DFT results

formula; space group; system; experiment; theory; result
GaSi3N5; #4; -; -; r²SCAN; "D_calc 3.82 g/cm^3; energy relative to the most stable decomposition products 89 meV/atom; cohesive energy Ec 5.59 eV per atom"
rhombohedral LaAlO3; R-3c; -; density = 6.532 g/cm³ (perovskite, from unit-cell volume); r²SCAN; "D_calc 6.51 g/cm^3; energy relative to the most stable decomposition products -69 meV/atom; cohesive energy Ec 6.83 eV per atom"
Ta2CuSe5; #11; spin-restricted; -; r²SCAN+rVV10; "D_calc 7.72 g/cm^3; cohesive energy Ec 5.04 eV per atom; total density of states (TDOS) at EF 0.344 per eV per atom"
RhCu2O2F; #10; -; -; r²SCAN; "D_calc 6.31 g/cm^3; energy relative to the most stable decomposition products 64 meV/atom; cohesive energy Ec 4.23 eV per atom"
Fe2Ba3B4C4AsP; #41; -; -; r²SCAN; "D_calc 5.15 g/cm^3; cohesive energy Ec 5.58 eV per atom; total density of states (TDOS) at EF 0.076 per eV per atom"
Si4CN4; P21; no spin; -; r²SCAN; "D_calc 3.14 g/cm^3; cohesive energy Ec 6.05 eV per atom"
Cu3O4; #2; -; -; r²SCAN+U; "D_calc 5.98 g/cm^3; energy relative to the most stable decomposition products 102 meV/atom"
PtGaSbS6; P21/m; no spin; -; r²SCAN+rVV10; "D_calc 5.18 g/cm^3; cohesive energy Ec 3.77 eV per atom"
ScCoNiF7; #12; -; -; r²SCAN+U; "D_calc 3.71 g/cm^3; energy relative to the most stable decomposition products 104 meV/atom"
GaZr3N5; C2/m; -; -; r²SCAN; "D_calc 6.11 g/cm^3; energy relative to the most stable decomposition products 68 meV/atom; cohesive energy Ec 6.36 eV per atom"
Cu2WO6; Pbcn; -; -; r²SCAN; "D_calc 7.47 g/cm^3; energy relative to the most stable decomposition products 118 meV/atom; cohesive energy Ec 4.90 eV per atom"
Ga8Si; #53; -; -; r²SCAN; "D_calc 5.62 g/cm^3; energy relative to the most stable decomposition products 30 meV/atom; cohesive energy Ec 3.01 eV per atom; total density of states (TDOS) at EF 0.14 per eV per atom"